Calculated properties

At the ωB97M-V//r2SCAN+rVV10 level, the ligand transfer F* + Hacac → acac* + HF, which hands acac to a top Mg atom (originally bonded to 5 F) on (110) MgF₂ (1.58 nm² cell) (remark: not checked against measurements; the product has a lower form) shows a ΔEr from isolated reactants to desorbed products of 0.45 eV and an energy change on desorption of the gaseous product of 0.31 eV.
According to rev-vdW-DF2, the transformation of surface-bound Ta(NH)Cl into surface-bound Ta(HCl)N on the nitrogen-terminated (101̄1) face of epsilon-TaN (remark: this method puts whole depositions too far uphill) has a reaction energy for separately adsorbed reactants and products of 2.36 eV.
According to r2SCAN+rVV10//rev-vdW-DF2, cyclo[CH(SiI)CHCHCHCH]* → cyclo[CH(Si)CHCHCHCH]* + I* on Ni-terminated δ-Ni₂Si(100) (axes b < a < c) (remark: not checked against measurements) has a reaction energy for separately adsorbed reactants and products of -1.03 eV.
According to optB88-vdW//rev-vdW-DF2, the reaction Al(C2H5)2* → Al(C2H5)* + C2H5* on Al/Sc-terminated Al3Sc(111) (remark: this method puts whole depositions too far uphill) has a reaction energy for separately adsorbed reactants and products of 0.07 eV.
At the ωB97M-V//r2SCAN+rVV10 level, the reaction PH2(tBu) → PH(tBu)* + H* (PH2(tBu) = (tert-butyl)phosphine) on amorphous Al2O3 with 7.2 OH per nm² (1.11 nm² cell) (remark: not checked against measurements; one patch of a glass that a learned potential made; the slab has a lower form) shows a reaction energy from the separated reactants to the adsorbed products of 1.20 eV.
At the r2SCAN on r2SCAN+rVV10 geometries level, the reaction Si-O + H2O → Si-OH + H-O of one molecule with one Si-O bond in amorphous Hf2Si2O5N2 (at one 1.62 Å bond picked for a low transition state and for a low product, with the attacked Si bonded to 3 O and 1 N, and the leaving O to 2 Si at an angle of 132° to the bond) (remark: the same calculation in r2SCAN+rVV10 missed its lab check on reaction energies; a learned potential made the glass; other bonds change too; the search is unsure in glasses with a metal; includes a lasting rearrangement of the glass) shows a ΔE_rxn (vs. free molecule + empty glass, negative = favourable) of -0.87 eV.
At the rev-vdW-DF2 level, the reaction Cu(hfac)2* + H* → Cu(hfac)* + Hhfac* on Al-terminated θ-CuAl2(001) (Hhfac: hexafluoroacetylacetone (enol), hfac: hexafluoroacetylacetonate) (remark: this method puts whole depositions too far uphill) shows a reaction energy for separately adsorbed reactants and products of -0.64 eV.
At the rev-vdW-DF2 level, the reaction Ir(CH2CHCHCH2)(Cp)* + O* → Ir(Cp)* + CH2CHCH(CH2)O* on Ir(111) (remark: this method puts whole depositions too far uphill) shows a reaction energy for separately adsorbed reactants and products of -2.73 eV.
According to rev-vdW-DF2, the reaction N2* → 2 N* on Mo(110) precovered with 16.9 Si per nm² (1.12 nm² cell) (remark: not checked against measurements) has a reaction energy for separately adsorbed reactants and products of -1.54 eV.
According to rev-vdW-DF2, the reaction RuCp(CO)* → Ru(Cp)* + CO* on Ru(10-11) (remark: this method puts whole depositions too far uphill) has a reaction energy for separately adsorbed reactants and products of -0.02 eV.
At the rev-vdW-DF2 on r2SCAN+rVV10 geometries level, the reaction Si-Si + HF → Si-F + H-Si of one molecule with one Si-Si bond in hydrogenated amorphous silicon, with 10% H (modelled as H12Si108) (at one 2.45 Å bond picked for a low transition state, with the attacked Si bonded to 4 Si, and the leaving Si to 4 Si at angles of 102°, 114° and 118° to the bond) (remark: the same calculation in r2SCAN+rVV10 missed its lab check on reaction energies; a learned potential made the glass; some cells of the glass have a lower form) shows a ΔE_rxn (vs. free molecule + empty glass, negative = favourable) of -0.54 eV.
According to HSE06-D3(BJ)//r2SCAN+rVV10 with a ωB97M-V cluster correction, the etch step (*Si)Si(OH)3 + H2O(g) + H2O(g) → *SiH + H2O(g) + Si(OH)4(g) (H2O breaking the last Si-Si back bond, with a second H2O as the proton's relay; once the site has reacted with 2 H2O) on dimerized Si₀.₅Ge₀.₅(100)-(2×1) with all dimer atoms singly capped by hydrogen (at the Si that starts bonded to O at 1.63, O at 1.64, O at 1.65 and Si at 2.36 Å, whose 2.36 Å bond breaks, 1.22 nm² cell) (remark: not checked against measurements; may include the relief of strain in an etched pit; one random arrangement of the alloy) has a relative energy of the separated products (separated reactants = 0) of -1.14 eV, a final-state energy relative to the separated reactants (products still adsorbed) of -1.94 eV and an energy required to desorb both gaseous products of 0.79 eV.
At the optB88-vdW//rev-vdW-DF2 level, Ti(C₂H₅)I₃* → Ti(C₂H₄)I₃* + H* on the Al-terminated Al₃Ti(110) surface (remark: this method puts whole depositions too far uphill) shows a reaction energy for separately adsorbed reactants and products of 0.36 eV.
At the RPBE//rev-vdW-DF2 level, MoOCl₄(ads) → MoCl₄(ads) + O(ads) on Si-terminated tetragonal MoSi₂(112) (remark: this method puts whole depositions too far uphill; the surface itself rearranges) shows a reaction energy for separately adsorbed reactants and products of -0.08 eV.
According to r2SCAN+rVV10//rev-vdW-DF2, the reaction Al(CH3)2* + CuI* → Al(CH3)2I* + Cu* on Cu(111) (remark: this method puts whole depositions too far uphill) has a reaction energy for separately adsorbed reactants and products of -0.03 eV.
At the r2SCAN+rVV10//rev-vdW-DF2 level, the reaction Co(Cp)* → Co(cyclo[CCHCHCHCH])* + H* on Si-terminated CoSi2(111) precovered with 2.0 Co(Cp) per nm² (1.49 nm² cell) (remark: this method puts whole depositions too far uphill) shows a reaction energy for separately adsorbed reactants and products of 0.28 eV.
At the RPBE//rev-vdW-DF2 level, *Mo(NH₃)F₆ → *Mo(NH₂)(HF)F₅ on β-Mo₂N(001) (Mo/N termination) (remark: this method puts whole depositions too far uphill) shows a reaction energy for separately adsorbed reactants and products of 0.88 eV.
At the r2SCAN+rVV10 level, the reaction O-Zr(NMe2)3* + NH3 → O-Zr(NH2)(NMe2)2* + HNMe2 (co-reactant's ligand exchange; following O-H* + Zr(NMe2)4 → O-Zr(NMe2)3* + HNMe2; the grafted Zr is bonded to one O and one OH of the surface) on SiO₂(101) surface (α-cristobalite) bearing 4.9 OH/nm² as single silanols (1.63 nm² cell) (remark: not checked against measurements; other bonds change too) shows a reaction energy after desorption of the gaseous product, relative to the separated reactants of -1.02 eV, a reaction energy excluding product desorption (separated reactants to adsorbed products) of -1.91 eV and a ΔE_des of the gaseous product of 0.89 eV.
According to optB88-vdW//rev-vdW-DF2, the reaction CH2N* → HCN* + H* on Si-terminated C54-TiSi2(111) (remark: not checked against measurements) has a reaction energy for separately adsorbed reactants and products of 0.05 eV.
At the r2SCAN+rVV10 level, the reaction [CH3S]* + HfCl4 → Cl* + [CH3S]HfCl3 at a full inhibitor layer of methanethiol (bound by MeSH → CH3S* + ½ H2; 8.1 per nm²), less one molecule per cell, on bare W(110) slab (1.48 nm² cell) (remark: not checked against measurements; the reference layer relaxed to a lower form) shows an overall energy change of reaction from isolated reactants to isolated products of 1.02 eV.
According to RPBE//rev-vdW-DF2, the reaction HN(CH3)2* → N(CH3)2* + H* on Si-terminated MnP-type RhSi(011) (axes b < a < c) (remark: not checked against measurements) has a reaction energy for separately adsorbed reactants and products of 0.12 eV.
According to HSE06-D3(BJ)//r2SCAN+rVV10, the reaction N-H* + HfCl4 → N-HfCl3* + HCl on AlN(0001), with NH2 on three in four of the top Al atoms and NH3 on the rest (1.00 nm² cell) (remark: not checked against measurements; the polar slab has an unscreened field) has a reaction energy from the separated reactants to the adsorbed products of -1.55 eV, an overall energy change of reaction from isolated reactants to isolated products of -1.09 eV and a gaseous product desorption energy of 0.46 eV.
At the optB88-vdW//rev-vdW-DF2 level, the surface step RhCl(PF₃)₂* + H* → Rh(PF₃)₂* + HCl* on the (111) face of rhodium (remark: this method puts whole depositions too far uphill) shows a reaction energy for separately adsorbed reactants and products of 1.39 eV.
According to rev-vdW-DF2//r2SCAN+rVV10, the reaction MoCl5 → MoCl4* + Cl* at a full inhibitor layer of acetylacetone (enol) (bound by Hacac → C5H7O2* + ½ H2; 3.4 per nm²) on TiN(100) (clean surface) (1.78 nm² cell) (remark: not checked against measurements; a product has no bond to the surface, and might desorb) has a reaction energy from the separated reactants to the adsorbed products of -1.46 eV.